Computed values

Mg3WO6 (R-3), Mg vacancy
functional: r²SCAN with HSE06 band edges
number of unpaired electrons in the +3 charge state: 1
number of unpaired electrons in the +2 charge state: 0.00
number of unpaired electrons in the +1 charge state: 1
number of unpaired electrons in the 0 charge state: 0.00
number of unpaired electrons in the -1 charge state: 1
number of unpaired electrons in the -2 charge state: 0.00

monoclinic CsPbHgBr5 (No. 15)
functional: r²SCAN+rVV10
EFG Vzz (Hg): -11.6 ×10²¹ V/m²
EFG asymmetry parameter η at the Hg site: 0.11
Hg quadrupolar coupling constant CQ (absolute value): 108 MHz
highest NQR transition frequency for Hg: 54.1 MHz

Ba2Ir2In (Immm)
functional: DFT (r2SCAN)
Ir quadrupolar coupling constant CQ (absolute value): 236 MHz
highest NQR transition frequency for Ir: 132 MHz

orthorhombic CsAuPaS3 (No. 63)
functional: r²SCAN+rVV10
Au quadrupolar coupling constant CQ (absolute value): 256 MHz
highest NQR transition frequency for Au: 129 MHz